Compound  Symmetry  Case  Functional  Remark  Result
EtSH adsorbed on bare monoclinic ZrO2(001)  -  coverage 0.93 × 10¹⁴ cm⁻², molecular state  ωB97M-V//r2SCAN+rVV10  not checked against measurements; the surface is metastable, as it has a lower form; at best metastable, as a reacted form is lower in r2SCAN+rVV10  energy of adsorption, negative when adsorption is favorable -1.16 eV
reactant complex of the gas-phase abstraction Mo((CH3)3CN)2(N(CH3)2)2 + OH → Mo(CH3C(CH2)(CH3)N)((CH3)3CN)(N(CH3)2)2 + H2O  -  S = 1/2  ωB97X-D3(BJ)  -  entropy relative to the separated reactants at 298 K and 1 bar -151.9 J/(mol K); Mo–O distance for the extra bond between the two reactants 1.98 Å; Mayer bond order (MBO) of the additional Mo–O bond linking the reactants 0.90; Hirshfeld charge of the first reactant fragment 0.28 e; sum of atomic spin populations over the first reactant 0.98
luzonite AlAs4Ga3  #215  arsenic-site silicon, atomically ordered alloy, growth limit most favourable to defect formation, silicon and arsenic chemical potentials of 0 and -0.9 eV, respectively, measured from the elements  r2SCAN with HSE06 band edges  not checked against measurements  formation energy at the VBM for charge state 0 1.16 eV; formation energy at the VBM for charge state -1 1.27 eV; formation energy ΔEf with the Fermi level at the center of the bandgap 0.43 eV
one adsorbed Mg atom on an Pt(111) substrate  -  before reaction with the surface  RPBE  the same calculation in r2SCAN+rVV10 missed its lab check  binding energy relative to the free atom (positive = bound) 2.66 eV
B4C  Cm  Se on C's site, on the 2a site with 6 B neighbours at a mean 1.74 Å  DD-RSH-CAM  -  (2+/0) CTL above the VBM 2.08 eV; (2+/0) CTL below the CBM 1.93 eV; (0/2-) CTL above the VBM 3.29 eV; (0/2-) CTL below the CBM 0.72 eV
Al4AsSb3  #215  phosphorus in an interstitial position, ordered phase of the alloy  G₀W₀@r2SCAN + r2SCAN+rVV10 relaxation energies  a lower state may be missing; spin-orbit coupling matters here, and is left out; not converged with the cell's size; not checked against measurements  (+/-) CTL above the VBM 0.69 eV
amorphous-phase HfOF2  -  reaction HfBr3* + F* + HBr(g) → HfBr4* + HF(g) at a top Hf atom (originally bonded to 6 F), surface area of 1.39 nm² per cell  RPBE//r2SCAN+rVV10  not checked against measurements; a state may be metastable; one site of one small amorphous model  reaction energy of ligand uptake 1.12 eV
bare Ir(111)  -  band of the antisymmetric C-H stretch of CH3 bonded to Ga (4 modes per cell) at the reacting site after the step GaMe3 → GaMe2* + Me*, 1.0 nm² cell  r2SCAN+rVV10  not checked against measurements; the product may have lower forms  infrared band strength per cell for out-of-plane polarisation 6.1 km/mol
WSi2  I4/mmm  added Sn atom, having taken the site of one Si, which it pushed off  r²SCAN  -  local magnetic moment on Sn 0 Bohr magnetons; relaxation volume 28.0 Å3; minimum Sn-W distance 2.69 Å; minimum Sn-Si distance 2.71 Å
wurtzite GaN  -  gallium-site platinum, charge state +1, S = 1, approximately Cs symmetry  r2SCAN on HSE06 geometries  the ground state is unsure  integrated spin density summed over all Ga sites 0.07 electrons; integrated spin density summed over all N sites 1.04 electrons; integrated spin density summed over all Pt sites 0.89 electrons
inward diffusion of N at the stepped Ru(10-15) surface  -  1.0 N atoms/nm², from its most stable site on the surface to that up to 2.15 Å deep  r2SCAN+rVV10 on rescaled rev-vdW-DF2 geometries  the same calculation in rev-vdW-DF2 missed its lab check  Ea (overall, without ZPE) 1.78 eV
rhombohedral MoS2  -  sulfur-site carbon, at the 3a Wyckoff position with 3 Mo nearest neighbours, average distance 2.40 Å  DD-RSH-CAM  -  no-phonon line energy for hole trapping by the defect in charge state -1 0.68 eV; Franck–Condon relaxation energy on hole trapping by the -1 charge state 0.14 eV; average phonon energy for hole capture in charge state -1 49 meV; lower limit on the Huang–Rhys factor for hole capture by a center of charge -1 2.8; ΔEb (classical, nonradiative hole capture, q = -1) 0.52 eV; PL band maximum ħω_max for radiative capture of a VBM hole in charge state -1 0.54 eV
gas-phase protolysis Ir(acac)(cod) + (CH3)2NNH2 → Ir(CH3N(CH3)NH)(cod) + Hacac  -  Hacac: acetylacetone (enol), acac: acetylacetonate, cod: 1,5-cyclooctadiene  ωB97X-D3(BJ)  -  singlet TS entropy relative to isolated reactants (T = 298 K, p = 1 bar) -190.3 J/(mol K); ZPE contribution to ΔH‡ relative to the separated reactants on the singlet surface -1.6 kJ mol⁻¹
bulk nickel  Fm-3m  etch reaction Ni(s) + 2 HCl(g) + 2 NH3(g) → NiCl2(NH3)2(g) + H2(g)  rev-vdW-DF2//r2SCAN+rVV10  only r2SCAN+rVV10 has a lab check's verdict; another spin state is close in energy  overall reaction energy, normalized per atom removed -1.18 eV
In-Ga-Zn oxide (amorphous, 1:3:6 metal atomic ratio)  -  Ga atom (bonded to 4 O at 1.82 to 1.88 Å), sample 8, generated by quenching, no defect introduced  HSE06 on r2SCAN geometries  such values missed their lab check; a learned potential made the glass  ⁷¹Ga quadrupole coupling constant (C_Q) 6.5 MHz
aqueous cleavage of the Si-H bond of Si(OSiH3)(SiH3)2-H (a cluster model of silicon's native oxide) by F⁻ with NH4⁺  -  reactants plus 3 explicit H2O, preformed etchant complex conc. 1 M, associative mechanism  ωB97M-V/SMD//B3LYP-D4  this method missed its lab check  ΔG of the reactant complex vs. separated reactants (25 °C) 14.8 kJ mol⁻¹; ΔGIM relative to the sum of the isolated reactants (adduct intermediate, T = 25 °C) 26.6 kJ mol⁻¹; free energy of the Si–H cleavage/H-transfer transition state TS2 at 25 °C relative to the reactants at infinite separation 75.0 kJ mol⁻¹; ΔG(separated reactants → product complex) at 25 °C -49.1 kJ mol⁻¹
a-InGaO (In:Ga = 2:1)  -  O atom (neighbours Ga at 1.92 Å (which has 4 O), Ga at 1.93 Å (6 O), In at 2.23 Å (4 O), In at 2.62 Å (7 O); 2.34 Å from the defect) at an O vacancy (charge 0; the missing O was bonded to 2 In and 1 Ga; nearest metals In at 1.5 Å, In at 1.8 Å, Ga at 1.9 Å, Ga at 3.5 Å and In at 3.6 Å), spectrum broadened by 1 eV, photon energies calibrated using the experimental ZnO peak  r2SCAN with a full core hole  such values missed their lab check; a learned potential made the glass  oxygen K-edge XAS onset (0.25 Mb cross-section threshold) 531.82 eV; O K-edge absorption centroid position in the 528–548 eV window 538.66 eV; position of the 1st of 3 absorption peaks at the O K edge 534.1 eV; absorption peak position E_peak at the O K edge (peak 2 of 3) 538.8 eV; position of the 3rd of 3 oxygen K-edge X-ray absorption peaks 544.6 eV
Ba/Hf co-doped CaTiO3 perovskite (4 Ba replacing Ca and 4 Hf replacing Ti per 8 f.u.)  -  one SQS supercell relaxed to zero stress, P1 symmetry  LDA  not checked against measurements  calculated E_gap 2.5 eV
aqueous reaction H15FSi10 (SMILES F[Si]12[SiH2][SiH]3[SiH2][SiH]([SiH2][SiH]([SiH2]3)[SiH2]1)[SiH2]2) + S(O)2(OH)(OOH) → H15FOSi10 (SMILES F[Si]12O[SiH2][SiH]3[SiH2][SiH]([SiH2][SiH]([SiH2]3)[SiH2]1)[SiH2]2) + H2SO4  -  purely implicit solvation in pure water, undissociated molecules at 1 M  r2SCAN-D4/SMD//B3LYP-D4  checked against only a few measurements  Gibbs free energy change for the reaction at 25 °C -503.4 kJ mol⁻¹
pristine α-Al2O3(0001)  -  Ti atom (bonded to 4 I, and to 3 O of the surface) of intact adsorbed TiI4, surface concentration Γ = 0.73 nm⁻²  PBEsol ΔSCF on r2SCAN+rVV10 geometries  not checked against measurements; partly dissociated, with a bond stretched by over 18%; at best metastable, as a reacted form is lower; less sure, as electrons probably drifted into a level that the hole pulls down; less sure for a transition metal in a compound  core-level Ti 2p3/2 binding-energy shift (relative to Ti bonded to 4 I in gaseous titanium tetraiodide) -0.72 eV
YF3 (010) with one YF3 unit added  -  reaction Y* + F* + Sn(acac)2(g) → Y(acac)* + SnF(acac)(g) at the added Y atom (originally bonded to 6 F), surface area of 1.66 nm² per cell  r2SCAN+rVV10  not checked against measurements  reaction energy of ligand uptake -0.70 eV
In-Ga-Zn oxide (amorphous, 1:1:4 metal atomic ratio)  -  Zn atom (bonded to 4 O at 1.94 to 2.02 Å) (the lower in coupling of 2 such), sample 6, generated by quenching, no defect introduced  r²SCAN  such values missed their lab check; a learned potential made the glass; the sign means little, as η is near 1  electric quadrupole interaction constant C_Q(⁶⁷Zn) -12.0 MHz; quadrupolar asymmetry parameter ηQ 0.99
gaseous SiH(OH)3  -  name: trihydroxysilane  binary-encounter-Bethe (BEB) theory on G0W0 levels//ωB97X-D3(BJ)  not checked against measurements  electron energy at which the ionization cross section peaks 88 eV
MoHCp2 adsorbed on Si-terminated Mo5Si3(110)  -  -  RPBE//rev-vdW-DF2  the same calculation in rev-vdW-DF2 missed its lab check  formation energy w.r.t. Mo(s) + CH4(g) + H2(g) 12.86 eV
Ni3Si  #221  sodium diffusing by the vacancy mechanism, substitutional on the Ni site, paired with V_Ni  r²SCAN  not checked against measurements  binding energy of the solute–vacancy pair (positive values mean binding) 0.55 eV
P on Si's site with added H near the interface of HfO2/SiO2 on Si(001)  -  distance from interface 1 2.1 Å, within Si, upper (001) face adjoining SiO2  HSE  one site in one model  net spin magnetic moment in charge state +2 0.00 Bohr magnetons
B4 OZn  -  zinc-site platinum, charge -1, spin 1/2, about Cs symmetry, nucleus: O with 4 Zn at 1.94 to 1.99 Å, 3.18 Å from the atom with the most spin  r2SCAN on HSE06 geometries  -  oxygen-17 quadrupole coupling constant (QCC) 0.68 MHz; net unpaired spin inside the atomic Voronoi polyhedron 0.011 electrons
a-GaZnO (Ga:Zn = 1:5)  -  Zn atom (bonded to 4 O; 3.46 Å from the defect) at an O vacancy (charge 0; the missing O was bonded to 4 Zn; nearest metals Zn at 1.3 Å, Zn at 1.7 Å, Zn at 1.8 Å, Zn at 2.9 Å and Zn at 3.5 Å)  r²SCAN  such values missed their lab check; a learned potential made the glass  electric quadrupole interaction constant C_Q(⁶⁷Zn) 12.6 MHz; quadrupolar asymmetry parameter ηQ 0.53
Mg substituting for Al at the Σ5 (310)[001] symmetric tilt grain boundary in θ-CuAl2  -  solute coverage 2.2 atoms/nm²  r²SCAN  may include another fault beside the boundary  minimum Mg-Al distance 2.81 Å; minimum Mg-Cu distance 2.90 Å; net Bader charge of the Mg solute atom 1.57 e; increase in normal expansion over the pure, solute-free grain boundary 0.04 Å
amorphous SiO2 with a surface OH density of 4.1 nm⁻²  -  band of the O-H stretch of hydrogen-bonded OH bonded to Si (one mode per cell) at the reacting site after the step O-H* + O-Si(nPr)Cl2* → (O)2Si(nPr)Cl* + HCl (earlier: Si(nPr)Cl3 binds at O-H and loses Cl as HCl), in-plane cell area of 1.5 nm²  GGA-PBEsol  not checked against measurements; one small patch, and a learned potential made the glass; the product may have lower forms; rough, from few k-points  IR intensity per cell summed over both in-plane directions 1300 km/mol
interfacial S at coincident Ir(111)/w-AlN(000-1) (N-terminated)  -  most stable interstitial site that displaces no host atom, one solute atom per 0.77 nm², matched at 4:3 surface cells, rotated by 30°, AlN strained by 1% and 1%  r²SCAN  not checked against measurements; an idealized interface, with no sites tried inside the AlN  E_seg vs. substitutional solute in bulk Ir (E_seg < 0: segregation favored) -2.40 eV
aqueous reaction of H3PO4 with SiF3–NHSiH3 (a molecular model of silicon nitride) to cleave the Si–N linkage  -  no further explicit solvent waters, etchant at 1 M, associative pathway  PBE0-D3(BJ)/SMD//B3LYP-D4  this method missed its lab check; ωB97M-V's Si-N barriers are far below those from measured etch rates  activation free energy at 25 °C (largest rise from the reactants or any earlier minimum) 35.1 kJ mol⁻¹; log10 of the pseudo-first-order Eyring rate constant per bond in s⁻¹ at 25 °C and 1 mol/L etchant 6.7